Relaxed structures from a DFT study of La at the Σ5 (210)[001] symmetric tilt grain boundary in bcc Mo

They can include metastable forms and reference structures, such as a clean host or a free molecule. Learned potentials proposed many of the starting structures, and made any amorphous part.

A periodic cell (1 La and 145 Mo atoms), relaxed in r2SCAN with the first 21 atoms held:
146
Lattice="12.6031 0 0 0 7.0453 0 0 0 26.1918" pbc="T T T"
Mo 9.452 1.679 0
Mo 4.401 1.765 0.131
Mo 6.965 1.769 0.29
Mo 2.405 4.184 1.033
Mo 5.536 4.225 1.046
Mo 8.645 4.182 1.039
Mo 11.814 4.15 1.012
Mo 0.781 6.439 1.406
Mo 10.29 6.401 1.434
Mo 7.126 6.347 1.508
Mo 3.927 6.376 1.476
Mo 11.779 6.347 24.684
Mo 2.375 6.376 24.716
Mo 5.52 6.439 24.786
Mo 8.614 6.401 24.758
Mo 0.765 4.225 25.146
Mo 3.897 4.184 25.158
Mo 7.091 4.15 25.18
Mo 10.26 4.182 25.152
Mo 11.94 1.769 25.902
Mo 1.901 1.765 26.061
Mo 11.823 1.423 2.275
Mo 2.436 1.41 2.365
Mo 8.666 1.395 2.449
Mo 5.537 1.393 2.487
Mo 0.818 3.531 3.019
Mo 10.246 3.53 3.033
Mo 3.981 3.542 3.063
Mo 7.101 3.533 3.082
Mo 2.386 5.672 3.702
Mo 5.538 5.659 3.737
Mo 8.692 5.661 3.726
Mo 11.844 5.674 3.655
Mo 0.809 0.703 4.393
Mo 3.958 0.702 4.437
Mo 10.276 0.697 4.413
Mo 7.114 0.7 4.456
Mo 2.389 2.836 5.13
Mo 11.84 2.844 5.103
Mo 5.538 2.847 5.194
Mo 8.687 2.834 5.164
Mo 0.817 4.946 5.79
Mo 10.266 4.943 5.804
Mo 3.966 4.95 5.836
Mo 7.115 4.949 5.851
Mo 2.381 0.014 6.541
Mo 11.845 0.014 6.492
Mo 5.538 0.011 6.572
Mo 8.7 0.009 6.565
Mo 0.821 2.13 7.199
Mo 10.262 2.123 7.214
Mo 3.963 2.123 7.255
Mo 7.115 2.119 7.269
Mo 2.4 4.227 7.91
Mo 8.687 4.22 7.943
Mo 11.846 4.237 7.891
Mo 5.545 4.23 7.971
Mo 0.847 6.382 8.59
Mo 10.24 6.372 8.604
Mo 3.994 6.364 8.655
Mo 7.103 6.359 8.677
Mo 11.847 1.47 9.28
Mo 2.401 1.426 9.373
Mo 5.546 1.389 9.422
Mo 8.688 1.415 9.402
Mo 0.827 3.516 9.98
Mo 3.972 3.517 10.036
Mo 10.247 3.493 9.996
Mo 7.099 3.514 10.051
Mo 2.454 5.647 10.636
Mo 8.626 5.634 10.717
Mo 5.53 5.621 10.823
La 11.813 5.801 10.851
Mo 1.032 0.782 11.632
Mo 7.036 0.613 11.721
Mo 4.046 0.664 11.691
Mo 10.024 0.753 11.686
Mo 11.853 2.703 12.053
Mo 2.385 2.877 12.073
Mo 5.521 2.926 12.098
Mo 8.682 2.868 12.085
Mo 0.715 5.202 12.878
Mo 10.626 5.114 13.084
Mo 3.158 5.448 13.118
Mo 8.146 5.331 13.233
Mo 5.622 5.297 13.404
Mo 0.793 2.864 14.138
Mo 7.056 2.841 14.174
Mo 10.18 2.814 14.171
Mo 3.961 2.889 14.156
Mo 11.812 0.593 14.511
Mo 2.322 0.665 14.563
Mo 5.47 0.705 14.612
Mo 8.638 0.661 14.605
Mo 0.788 5.617 15.381
Mo 10.157 5.627 15.478
Mo 3.933 5.648 15.574
Mo 7.063 5.655 15.605
Mo 11.783 3.509 16.14
Mo 2.357 3.505 16.166
Mo 5.498 3.517 16.212
Mo 8.611 3.494 16.204
Mo 0.753 1.363 16.778
Mo 3.91 1.389 16.835
Mo 10.215 1.363 16.814
Mo 7.059 1.385 16.863
Mo 2.33 6.35 17.536
Mo 11.793 6.34 17.52
Mo 5.486 6.348 17.583
Mo 8.637 6.345 17.573
Mo 0.762 4.209 18.218
Mo 10.217 4.206 18.247
Mo 3.915 4.21 18.288
Mo 7.063 4.205 18.314
Mo 2.338 2.106 18.936
Mo 11.79 2.101 18.92
Mo 5.488 2.099 18.975
Mo 8.638 2.098 18.965
Mo 0.765 7.038 19.618
Mo 10.214 7.036 19.642
Mo 3.912 7.044 19.673
Mo 7.066 7.039 19.7
Mo 11.793 4.934 20.34
Mo 2.339 4.937 20.358
Mo 5.491 4.93 20.395
Mo 8.643 4.93 20.383
Mo 0.762 2.83 21.003
Mo 10.215 2.826 21.03
Mo 3.913 2.828 21.064
Mo 7.064 2.825 21.095
Mo 11.792 0.689 21.731
Mo 2.345 0.692 21.753
Mo 5.491 0.689 21.799
Mo 8.632 0.687 21.78
Mo 0.767 5.651 22.454
Mo 3.917 5.66 22.502
Mo 7.065 5.664 22.537
Mo 10.218 5.652 22.475
Mo 2.323 3.53 23.129
Mo 11.809 3.523 23.108
Mo 5.487 3.521 23.174
Mo 8.662 3.523 23.157
Mo 0.764 1.382 23.714
Mo 10.239 1.392 23.745
Mo 3.866 1.404 23.827
Mo 7.082 1.418 23.921

A slab (1 La and 145 Mo atoms), relaxed in r2SCAN with the first 21 atoms held:
146
Lattice="12.6031 0 0 0 7.0453 0 0 0 38.36" pbc="T T F"
Mo 2.376 6.385 17.696
Mo 5.518 6.445 17.735
Mo 8.611 6.407 17.716
Mo 11.773 6.369 17.674
Mo 0.765 4.234 18.107
Mo 3.894 4.19 18.112
Mo 7.087 4.167 18.13
Mo 10.257 4.192 18.113
Mo 11.947 1.785 18.876
Mo 1.913 1.766 19.008
Mo 9.458 1.677 19.153
Mo 4.397 1.759 19.28
Mo 6.964 1.787 19.431
Mo 2.398 4.194 20.187
Mo 5.528 4.236 20.19
Mo 8.638 4.195 20.188
Mo 11.805 4.174 20.171
Mo 0.776 6.447 20.563
Mo 3.915 6.391 20.597
Mo 7.118 6.372 20.633
Mo 10.282 6.41 20.575
Mo 5.482 4.863 6.501
Mo 8.651 4.862 6.497
Mo 0.768 2.693 7.139
Mo 3.972 2.866 7.113
Mo 7.068 2.87 7.06
Mo 10.162 2.868 7.109
Mo 2.329 0.793 7.703
Mo 5.486 0.787 7.721
Mo 8.65 0.786 7.717
Mo 11.809 0.794 7.7
Mo 7.067 5.639 8.32
Mo 3.934 5.657 8.335
Mo 10.203 5.659 8.33
Mo 0.767 5.75 8.42
Mo 2.341 3.553 9.048
Mo 11.796 3.555 9.044
Mo 5.494 3.531 9.12
Mo 8.642 3.53 9.116
Mo 0.768 1.428 9.794
Mo 3.904 1.417 9.778
Mo 7.067 1.398 9.782
Mo 10.232 1.417 9.771
Mo 2.332 6.35 10.459
Mo 5.479 6.35 10.503
Mo 8.656 6.35 10.497
Mo 11.806 6.35 10.455
Mo 0.768 4.24 11.177
Mo 3.912 4.248 11.189
Mo 10.225 4.249 11.18
Mo 7.067 4.251 11.216
Mo 2.347 2.129 11.891
Mo 5.497 2.129 11.915
Mo 8.637 2.128 11.91
Mo 11.792 2.128 11.886
Mo 0.77 0.018 12.575
Mo 3.926 0.021 12.604
Mo 7.066 0.027 12.628
Mo 10.209 0.021 12.59
Mo 2.347 4.964 13.306
Mo 5.496 4.954 13.329
Mo 8.637 4.955 13.322
Mo 11.793 4.964 13.296
Mo 0.768 2.857 13.96
Mo 3.921 2.856 13.999
Mo 7.067 2.85 14.026
Mo 10.214 2.857 13.978
Mo 2.351 0.713 14.714
Mo 5.496 0.711 14.736
Mo 8.633 0.708 14.724
Mo 11.792 0.713 14.699
Mo 0.769 5.675 15.411
Mo 3.923 5.681 15.441
Mo 10.214 5.675 15.427
Mo 7.066 5.685 15.47
Mo 5.485 3.545 16.111
Mo 8.66 3.547 16.102
Mo 2.324 3.555 16.085
Mo 11.808 3.551 16.071
Mo 0.764 1.406 16.666
Mo 10.239 1.411 16.7
Mo 3.875 1.421 16.77
Mo 7.082 1.432 16.865
Mo 11.809 1.437 21.441
Mo 2.417 1.424 21.522
Mo 5.529 1.409 21.631
Mo 8.657 1.415 21.604
Mo 0.803 3.545 22.18
Mo 7.088 3.548 22.227
Mo 3.967 3.56 22.219
Mo 10.235 3.556 22.203
Mo 11.83 5.69 22.834
Mo 2.368 5.684 22.858
Mo 5.523 5.677 22.883
Mo 8.679 5.679 22.872
Mo 0.795 0.719 23.567
Mo 3.94 0.713 23.581
Mo 7.102 0.717 23.607
Mo 10.262 0.711 23.568
Mo 2.37 2.857 24.295
Mo 5.525 2.864 24.335
Mo 8.678 2.861 24.321
Mo 11.829 2.856 24.277
Mo 0.795 4.954 24.959
Mo 3.943 4.971 25.004
Mo 7.101 4.962 24.992
Mo 10.257 4.966 24.994
Mo 2.363 0.029 25.693
Mo 5.523 0.026 25.715
Mo 8.682 0.025 25.707
Mo 11.833 0.029 25.679
Mo 3.942 2.121 26.395
Mo 7.102 2.133 26.418
Mo 10.258 2.12 26.389
Mo 0.797 2.153 26.402
Mo 5.525 4.25 27.119
Mo 8.677 4.249 27.112
Mo 2.368 4.254 27.101
Mo 11.831 4.253 27.094
Mo 7.101 6.341 27.828
Mo 0.796 6.358 27.767
Mo 10.253 6.359 27.843
Mo 3.947 6.361 27.851
Mo 2.369 1.433 28.517
Mo 5.529 1.427 28.529
Mo 8.674 1.426 28.524
Mo 11.83 1.432 28.512
Mo 3.953 3.527 29.174
Mo 10.247 3.526 29.169
Mo 7.101 3.57 29.241
Mo 0.798 3.598 29.261
Mo 2.395 5.671 29.945
Mo 5.537 5.679 29.949
Mo 8.663 5.678 29.946
Mo 11.805 5.67 29.941
Mo 0.798 0.753 30.519
Mo 3.947 0.849 30.645
Mo 7.1 0.776 30.56
Mo 10.253 0.848 30.639
Mo 5.504 2.819 31.214
Mo 8.697 2.817 31.212
Mo 2.382 2.822 31.265
Mo 11.817 2.819 31.263
Mo 3.933 4.821 31.767
Mo 10.268 4.821 31.762
La 0.796 5.265 32.635

A slab (1 La and 145 Mo atoms), relaxed in r2SCAN with the first 21 atoms held:
146
Lattice="12.6031 0 0 0 7.0453 0 0 0 38.36" pbc="T T F"
Mo 2.376 6.385 17.696
Mo 5.518 6.445 17.735
Mo 8.611 6.407 17.716
Mo 11.773 6.369 17.674
Mo 0.765 4.234 18.107
Mo 3.894 4.19 18.112
Mo 7.087 4.167 18.13
Mo 10.257 4.192 18.113
Mo 11.947 1.785 18.876
Mo 1.913 1.766 19.008
Mo 9.458 1.677 19.153
Mo 4.397 1.759 19.28
Mo 6.964 1.787 19.431
Mo 2.398 4.194 20.187
Mo 5.528 4.236 20.19
Mo 8.638 4.195 20.188
Mo 11.805 4.174 20.171
Mo 0.776 6.447 20.563
Mo 3.915 6.391 20.597
Mo 7.118 6.372 20.633
Mo 10.282 6.41 20.575
Mo 5.482 4.862 6.501
Mo 8.651 4.86 6.497
Mo 0.768 2.692 7.139
Mo 3.972 2.864 7.113
Mo 7.068 2.869 7.06
Mo 10.163 2.867 7.109
Mo 2.329 0.791 7.703
Mo 5.486 0.786 7.721
Mo 8.65 0.785 7.717
Mo 11.81 0.792 7.7
Mo 7.067 5.638 8.32
Mo 3.934 5.656 8.335
Mo 10.203 5.658 8.331
Mo 0.768 5.749 8.42
Mo 2.341 3.552 9.048
Mo 11.796 3.553 9.044
Mo 5.494 3.53 9.12
Mo 8.642 3.529 9.116
Mo 0.768 1.427 9.795
Mo 3.904 1.415 9.778
Mo 7.068 1.397 9.782
Mo 10.232 1.416 9.771
Mo 2.332 6.349 10.46
Mo 5.479 6.349 10.503
Mo 8.656 6.349 10.498
Mo 11.806 6.349 10.455
Mo 0.768 4.24 11.177
Mo 3.912 4.247 11.189
Mo 7.067 4.25 11.216
Mo 10.225 4.248 11.18
Mo 2.347 2.128 11.891
Mo 5.497 2.128 11.915
Mo 8.637 2.127 11.91
Mo 11.792 2.127 11.886
Mo 0.77 0.017 12.575
Mo 3.926 0.02 12.604
Mo 7.066 0.026 12.629
Mo 10.209 0.02 12.59
Mo 2.347 4.963 13.306
Mo 5.496 4.953 13.329
Mo 8.637 4.955 13.322
Mo 11.793 4.964 13.296
Mo 7.067 2.85 14.027
Mo 0.768 2.857 13.96
Mo 3.921 2.854 13.999
Mo 10.214 2.856 13.978
Mo 2.351 0.712 14.714
Mo 5.496 0.71 14.736
Mo 8.633 0.707 14.724
Mo 11.792 0.712 14.699
Mo 0.769 5.675 15.411
Mo 3.923 5.68 15.441
Mo 10.214 5.675 15.427
Mo 7.066 5.685 15.47
Mo 5.486 3.544 16.111
Mo 8.659 3.546 16.102
Mo 2.324 3.554 16.085
Mo 11.808 3.55 16.071
Mo 0.764 1.406 16.666
Mo 10.239 1.411 16.7
Mo 3.875 1.42 16.77
Mo 7.082 1.432 16.865
Mo 11.81 1.437 21.442
Mo 2.417 1.422 21.522
Mo 5.529 1.408 21.631
Mo 8.658 1.414 21.603
Mo 0.803 3.547 22.188
Mo 3.968 3.556 22.215
Mo 7.09 3.551 22.23
Mo 10.236 3.553 22.194
Mo 11.831 5.689 22.835
Mo 2.37 5.683 22.855
Mo 5.52 5.677 22.881
Mo 8.681 5.679 22.876
Mo 0.797 0.713 23.564
Mo 3.941 0.714 23.586
Mo 7.102 0.715 23.602
Mo 10.264 0.714 23.571
Mo 2.37 2.857 24.295
Mo 5.521 2.865 24.334
Mo 8.68 2.856 24.321
Mo 11.829 2.856 24.28
Mo 0.795 4.956 24.973
Mo 3.945 4.964 24.993
Mo 7.104 4.964 25.001
Mo 10.258 4.961 24.98
Mo 2.368 0.029 25.691
Mo 5.522 0.025 25.712
Mo 8.687 0.023 25.712
Mo 11.833 0.027 25.683
Mo 0.799 2.133 26.389
Mo 3.943 2.126 26.399
Mo 7.106 2.13 26.414
Mo 10.259 2.136 26.403
Mo 8.68 4.245 27.105
Mo 2.369 4.252 27.099
Mo 5.531 4.251 27.122
Mo 11.82 4.25 27.105
Mo 7.115 6.349 27.829
Mo 0.783 6.352 27.799
Mo 3.958 6.35 27.831
Mo 10.251 6.356 27.807
Mo 2.371 1.411 28.534
Mo 5.538 1.422 28.529
Mo 8.674 1.439 28.502
Mo 11.821 1.431 28.52
Mo 0.805 3.535 29.176
Mo 3.951 3.532 29.188
Mo 7.092 3.554 29.241
Mo 10.248 3.573 29.269
Mo 8.639 5.711 29.868
Mo 2.399 5.65 29.974
Mo 5.521 5.67 29.969
Mo 11.846 5.669 29.961
Mo 0.793 0.801 30.588
Mo 3.978 0.804 30.597
Mo 7.118 0.783 30.591
Mo 10.267 0.771 30.569
Mo 8.678 2.69 31.191
Mo 5.494 2.868 31.204
Mo 11.858 2.846 31.272
Mo 2.379 2.87 31.262
Mo 0.782 4.78 31.815
Mo 3.943 4.872 31.799
La 10.002 5.203 32.48

A slab (1 La and 145 Mo atoms), relaxed in r2SCAN with the first 21 atoms held:
146
Lattice="12.6031 0 0 0 7.0453 0 0 0 38.36" pbc="T T F"
Mo 2.376 6.385 17.696
Mo 5.518 6.445 17.735
Mo 8.611 6.407 17.716
Mo 11.773 6.369 17.674
Mo 0.765 4.234 18.107
Mo 3.894 4.19 18.112
Mo 7.087 4.167 18.13
Mo 10.257 4.192 18.113
Mo 11.947 1.785 18.876
Mo 1.913 1.766 19.008
Mo 9.458 1.677 19.153
Mo 4.397 1.759 19.28
Mo 6.964 1.787 19.431
Mo 2.398 4.194 20.187
Mo 5.528 4.236 20.19
Mo 8.638 4.195 20.188
Mo 11.805 4.174 20.171
Mo 0.776 6.447 20.563
Mo 3.915 6.391 20.597
Mo 7.118 6.372 20.633
Mo 10.282 6.41 20.575
La 0.767 3.18 6.362
Mo 5.481 4.849 6.496
Mo 8.645 4.849 6.492
Mo 7.065 2.866 7.04
Mo 10.132 2.826 7.149
Mo 3.997 2.824 7.154
Mo 2.398 0.719 7.736
Mo 11.732 0.721 7.732
Mo 5.524 0.761 7.708
Mo 8.605 0.76 7.703
Mo 7.065 5.623 8.336
Mo 3.913 5.679 8.307
Mo 10.219 5.681 8.303
Mo 0.764 5.756 8.455
Mo 5.501 3.506 9.124
Mo 8.629 3.506 9.119
Mo 2.352 3.577 9.075
Mo 11.78 3.579 9.07
Mo 0.764 1.486 9.696
Mo 3.9 1.398 9.789
Mo 7.065 1.398 9.789
Mo 10.231 1.398 9.781
Mo 5.473 6.342 10.502
Mo 8.657 6.342 10.496
Mo 2.325 6.363 10.486
Mo 11.807 6.364 10.482
Mo 0.765 4.25 11.18
Mo 3.897 4.248 11.174
Mo 7.065 4.245 11.224
Mo 10.235 4.25 11.165
Mo 2.34 2.127 11.889
Mo 5.493 2.121 11.92
Mo 8.637 2.12 11.915
Mo 11.794 2.126 11.884
Mo 0.768 0.032 12.563
Mo 3.923 0.014 12.604
Mo 7.063 0.026 12.626
Mo 10.207 0.013 12.59
Mo 5.495 4.949 13.336
Mo 2.342 4.96 13.306
Mo 8.635 4.95 13.329
Mo 11.794 4.96 13.297
Mo 7.065 2.843 14.028
Mo 0.766 2.86 13.958
Mo 3.917 2.854 13.989
Mo 10.215 2.856 13.968
Mo 2.349 0.712 14.714
Mo 5.495 0.708 14.741
Mo 8.63 0.705 14.729
Mo 11.791 0.712 14.699
Mo 0.768 5.678 15.407
Mo 3.923 5.679 15.442
Mo 10.212 5.672 15.428
Mo 7.064 5.68 15.463
Mo 5.486 3.54 16.118
Mo 8.658 3.542 16.109
Mo 2.322 3.556 16.085
Mo 11.807 3.551 16.071
Mo 0.763 1.406 16.666
Mo 10.241 1.411 16.697
Mo 3.873 1.422 16.766
Mo 7.083 1.427 16.86
Mo 11.807 1.436 21.444
Mo 2.417 1.423 21.524
Mo 5.528 1.41 21.632
Mo 8.655 1.415 21.605
Mo 0.802 3.543 22.18
Mo 3.968 3.558 22.211
Mo 7.088 3.551 22.225
Mo 10.233 3.553 22.195
Mo 11.829 5.688 22.835
Mo 2.368 5.684 22.859
Mo 5.521 5.678 22.887
Mo 8.68 5.68 22.877
Mo 0.795 0.713 23.564
Mo 3.939 0.714 23.581
Mo 7.102 0.716 23.604
Mo 10.263 0.711 23.568
Mo 2.369 2.857 24.297
Mo 5.522 2.865 24.341
Mo 8.679 2.861 24.326
Mo 11.828 2.856 24.279
Mo 0.795 4.949 24.959
Mo 3.942 4.965 24.992
Mo 7.101 4.963 24.992
Mo 10.257 4.96 24.981
Mo 2.364 0.03 25.695
Mo 5.521 0.028 25.722
Mo 8.682 0.027 25.714
Mo 11.832 0.031 25.681
Mo 0.796 2.136 26.387
Mo 3.942 2.126 26.401
Mo 7.101 2.134 26.417
Mo 10.257 2.125 26.395
Mo 2.371 4.256 27.099
Mo 5.529 4.256 27.124
Mo 8.672 4.255 27.118
Mo 11.826 4.255 27.092
Mo 0.796 6.35 27.771
Mo 7.1 6.348 27.823
Mo 3.958 6.354 27.829
Mo 10.241 6.352 27.821
Mo 2.376 1.411 28.536
Mo 5.535 1.428 28.535
Mo 8.666 1.427 28.53
Mo 11.822 1.409 28.531
Mo 0.798 3.535 29.182
Mo 3.951 3.529 29.197
Mo 10.248 3.529 29.192
Mo 7.1 3.571 29.246
Mo 2.378 5.658 29.971
Mo 5.527 5.701 29.957
Mo 8.673 5.7 29.953
Mo 11.82 5.657 29.967
Mo 0.797 0.773 30.572
Mo 3.967 0.807 30.61
Mo 7.1 0.77 30.574
Mo 10.231 0.806 30.604
Mo 5.474 2.876 31.192
Mo 8.726 2.875 31.189
Mo 2.351 2.887 31.272
Mo 11.846 2.884 31.269
Mo 3.909 4.895 31.8
Mo 10.29 4.896 31.796
Mo 0.795 4.779 31.854

A slab (1 La and 145 Mo atoms), relaxed in r2SCAN with the first 21 atoms held:
146
Lattice="12.6031 0 0 0 7.0453 0 0 0 38.36" pbc="T T F"
Mo 2.376 6.385 17.696
Mo 5.518 6.445 17.735
Mo 8.611 6.407 17.716
Mo 11.773 6.369 17.674
Mo 0.765 4.234 18.107
Mo 3.894 4.19 18.112
Mo 7.087 4.167 18.13
Mo 10.257 4.192 18.113
Mo 11.947 1.785 18.876
Mo 1.913 1.766 19.008
Mo 9.458 1.677 19.153
Mo 4.397 1.759 19.28
Mo 6.964 1.787 19.431
Mo 2.398 4.194 20.187
Mo 5.528 4.236 20.19
Mo 8.638 4.195 20.188
Mo 11.805 4.174 20.171
Mo 0.776 6.447 20.563
Mo 3.915 6.391 20.597
Mo 7.118 6.372 20.633
Mo 10.282 6.41 20.575
Mo 5.481 4.864 6.501
Mo 8.651 4.862 6.497
Mo 0.768 2.693 7.139
Mo 3.972 2.866 7.113
Mo 7.067 2.871 7.06
Mo 10.162 2.869 7.109
Mo 2.328 0.793 7.703
Mo 5.486 0.787 7.721
Mo 8.65 0.786 7.717
Mo 11.81 0.794 7.7
Mo 7.067 5.639 8.32
Mo 3.933 5.658 8.335
Mo 10.203 5.66 8.33
Mo 0.767 5.75 8.42
Mo 2.341 3.553 9.048
Mo 11.796 3.555 9.044
Mo 5.494 3.531 9.12
Mo 8.642 3.53 9.116
Mo 0.767 1.429 9.794
Mo 3.904 1.417 9.778
Mo 7.067 1.399 9.782
Mo 10.232 1.417 9.771
Mo 2.331 6.35 10.46
Mo 5.479 6.35 10.503
Mo 8.656 6.35 10.497
Mo 11.806 6.351 10.455
Mo 0.767 4.241 11.177
Mo 3.912 4.249 11.189
Mo 10.224 4.25 11.18
Mo 7.067 4.251 11.216
Mo 2.347 2.129 11.891
Mo 5.497 2.129 11.915
Mo 8.637 2.128 11.91
Mo 11.792 2.128 11.886
Mo 0.77 0.018 12.575
Mo 3.926 0.022 12.604
Mo 7.065 0.027 12.629
Mo 10.208 0.021 12.59
Mo 2.346 4.964 13.306
Mo 5.496 4.955 13.329
Mo 8.637 4.955 13.322
Mo 11.793 4.965 13.296
Mo 0.768 2.857 13.961
Mo 3.92 2.856 13.999
Mo 7.067 2.85 14.027
Mo 10.214 2.857 13.978
Mo 2.351 0.713 14.714
Mo 5.496 0.711 14.736
Mo 8.633 0.708 14.725
Mo 11.792 0.713 14.699
Mo 0.769 5.676 15.411
Mo 3.923 5.681 15.441
Mo 10.214 5.676 15.427
Mo 7.065 5.686 15.47
Mo 5.486 3.545 16.112
Mo 8.659 3.547 16.103
Mo 2.324 3.555 16.085
Mo 11.807 3.551 16.071
Mo 0.763 1.407 16.667
Mo 10.239 1.412 16.7
Mo 3.874 1.421 16.77
Mo 7.082 1.432 16.865
Mo 11.809 1.435 21.445
Mo 2.417 1.422 21.526
Mo 5.527 1.407 21.628
Mo 8.659 1.411 21.601
Mo 0.803 3.543 22.186
Mo 7.089 3.549 22.229
Mo 10.236 3.55 22.195
Mo 3.967 3.555 22.212
Mo 11.831 5.685 22.837
Mo 2.368 5.68 22.861
Mo 5.521 5.677 22.882
Mo 8.681 5.678 22.871
Mo 0.796 0.708 23.569
Mo 3.938 0.715 23.59
Mo 7.102 0.714 23.596
Mo 10.267 0.713 23.578
Mo 2.368 2.849 24.302
Mo 11.832 2.848 24.284
Mo 5.524 2.862 24.33
Mo 8.68 2.857 24.316
Mo 0.796 4.949 24.976
Mo 3.941 4.958 24.989
Mo 7.102 4.97 24.986
Mo 10.26 4.954 24.978
Mo 2.361 0.022 25.707
Mo 5.518 0.025 25.71
Mo 8.688 0.023 25.702
Mo 11.837 0.023 25.692
Mo 0.798 2.124 26.4
Mo 3.932 2.126 26.411
Mo 7.103 2.139 26.398
Mo 10.27 2.125 26.404
Mo 2.363 4.246 27.095
Mo 11.838 4.245 27.087
Mo 5.524 4.254 27.11
Mo 8.681 4.253 27.103
Mo 0.798 6.362 27.829
Mo 3.958 6.355 27.812
Mo 7.103 6.358 27.801
Mo 10.245 6.353 27.804
Mo 5.539 1.424 28.521
Mo 8.667 1.423 28.515
Mo 2.379 1.415 28.563
Mo 11.824 1.415 28.558
Mo 0.801 3.49 29.193
Mo 3.959 3.552 29.188
Mo 7.102 3.581 29.216
Mo 10.244 3.552 29.183
Mo 2.42 5.627 29.918
Mo 11.784 5.626 29.913
Mo 5.555 5.7 29.931
Mo 8.649 5.7 29.926
Mo 7.102 0.766 30.548
Mo 4.01 0.815 30.577
Mo 10.194 0.814 30.571
Mo 5.521 2.885 31.181
Mo 8.684 2.884 31.177
Mo 2.478 2.964 31.316
Mo 11.724 2.963 31.314
La 0.798 0.599 31.749
Mo 3.899 4.904 31.803
Mo 10.306 4.905 31.799
Mo 0.798 4.658 31.893

A slab (1 La and 146 Mo atoms), relaxed in r2SCAN with the first 21 atoms held:
147
Lattice="12.6031 0 0 0 7.0453 0 0 0 38.36" pbc="T T F"
Mo 2.376 6.385 17.696
Mo 5.518 6.445 17.735
Mo 8.611 6.407 17.716
Mo 11.773 6.369 17.674
Mo 0.765 4.234 18.107
Mo 3.894 4.19 18.112
Mo 7.087 4.167 18.13
Mo 10.257 4.192 18.113
Mo 11.947 1.785 18.876
Mo 1.913 1.766 19.008
Mo 9.458 1.677 19.153
Mo 4.397 1.759 19.28
Mo 6.964 1.787 19.431
Mo 2.398 4.194 20.187
Mo 5.528 4.236 20.19
Mo 8.638 4.195 20.188
Mo 11.805 4.174 20.171
Mo 0.776 6.447 20.563
Mo 3.915 6.391 20.597
Mo 7.118 6.372 20.633
Mo 10.282 6.41 20.575
La 12.036 5.209 5.814
Mo 8.647 4.778 6.479
Mo 5.494 4.874 6.509
Mo 7.059 2.868 7.04
Mo 10.18 2.851 7.022
Mo 0.766 2.697 7.107
Mo 3.946 2.863 7.103
Mo 2.324 0.782 7.713
Mo 5.461 0.804 7.713
Mo 8.645 0.801 7.707
Mo 11.776 0.776 7.721
Mo 7.038 5.648 8.331
Mo 3.92 5.667 8.339
Mo 10.195 5.672 8.33
Mo 0.804 5.712 8.429
Mo 11.796 3.575 9.022
Mo 5.489 3.532 9.122
Mo 8.633 3.534 9.12
Mo 2.35 3.553 9.064
Mo 0.771 1.44 9.792
Mo 3.905 1.42 9.783
Mo 7.066 1.409 9.772
Mo 10.221 1.432 9.767
Mo 2.329 6.348 10.475
Mo 5.482 6.348 10.482
Mo 8.653 6.35 10.495
Mo 11.795 6.358 10.479
Mo 0.764 4.245 11.188
Mo 3.912 4.248 11.194
Mo 7.066 4.249 11.209
Mo 10.221 4.252 11.178
Mo 2.341 2.131 11.891
Mo 5.494 2.125 11.912
Mo 8.636 2.131 11.905
Mo 11.787 2.135 11.885
Mo 0.765 0.022 12.579
Mo 3.921 0.024 12.609
Mo 7.064 0.027 12.624
Mo 10.205 0.025 12.588
Mo 2.344 4.963 13.31
Mo 5.494 4.956 13.325
Mo 8.638 4.954 13.32
Mo 11.789 4.965 13.297
Mo 0.767 2.858 13.963
Mo 3.921 2.857 14.003
Mo 7.066 2.853 14.024
Mo 10.213 2.858 13.979
Mo 2.35 0.714 14.714
Mo 5.495 0.712 14.737
Mo 8.63 0.708 14.722
Mo 11.79 0.714 14.699
Mo 0.767 5.676 15.412
Mo 3.925 5.683 15.444
Mo 10.213 5.676 15.425
Mo 7.064 5.687 15.471
Mo 5.485 3.546 16.111
Mo 8.656 3.547 16.102
Mo 2.323 3.554 16.086
Mo 11.806 3.551 16.072
Mo 0.762 1.405 16.669
Mo 10.237 1.411 16.7
Mo 3.873 1.421 16.769
Mo 7.08 1.434 16.864
Mo 11.808 1.436 21.444
Mo 2.418 1.423 21.524
Mo 5.529 1.41 21.633
Mo 8.655 1.415 21.605
Mo 0.803 3.543 22.18
Mo 3.968 3.557 22.212
Mo 7.088 3.55 22.226
Mo 10.234 3.552 22.196
Mo 11.829 5.688 22.835
Mo 2.368 5.683 22.859
Mo 5.522 5.678 22.888
Mo 8.68 5.679 22.876
Mo 0.795 0.712 23.564
Mo 3.939 0.713 23.582
Mo 7.102 0.715 23.603
Mo 10.263 0.71 23.569
Mo 2.37 2.857 24.297
Mo 5.523 2.864 24.341
Mo 8.68 2.86 24.326
Mo 11.828 2.855 24.279
Mo 0.795 4.949 24.959
Mo 3.942 4.965 24.992
Mo 7.102 4.963 24.992
Mo 10.257 4.96 24.981
Mo 2.364 0.03 25.695
Mo 5.522 0.027 25.722
Mo 8.683 0.026 25.714
Mo 11.832 0.03 25.681
Mo 0.797 2.136 26.387
Mo 3.942 2.125 26.401
Mo 7.102 2.133 26.417
Mo 10.257 2.124 26.395
Mo 2.372 4.256 27.099
Mo 5.529 4.256 27.125
Mo 8.672 4.254 27.118
Mo 11.826 4.254 27.092
Mo 0.796 6.349 27.771
Mo 7.101 6.347 27.823
Mo 3.958 6.353 27.829
Mo 10.242 6.352 27.822
Mo 2.376 1.41 28.536
Mo 5.536 1.427 28.535
Mo 8.666 1.426 28.53
Mo 11.823 1.409 28.531
Mo 0.798 3.534 29.182
Mo 3.951 3.528 29.197
Mo 10.248 3.528 29.192
Mo 7.1 3.571 29.246
Mo 2.379 5.657 29.972
Mo 5.527 5.701 29.957
Mo 8.673 5.699 29.953
Mo 11.82 5.656 29.968
Mo 0.798 0.772 30.572
Mo 3.968 0.806 30.61
Mo 7.1 0.769 30.574
Mo 10.231 0.805 30.604
Mo 5.474 2.875 31.192
Mo 8.727 2.874 31.19
Mo 2.352 2.886 31.272
Mo 11.847 2.884 31.269
Mo 3.909 4.894 31.801
Mo 10.29 4.895 31.797
Mo 0.796 4.778 31.854
